crystal & symmetry & system & theory & energy relative to the unstrained structure [meV per atom] & average in-plane stress (tensile positive) [GPa] \\
\hline
HgSeTe₂Zn₂ & P3m1, #156 & +4.5% biaxial strain in the (10-10) plane, other dimensions held & PET-OMAD-S (machine-learned potential) & 36.68 & 4.176 \\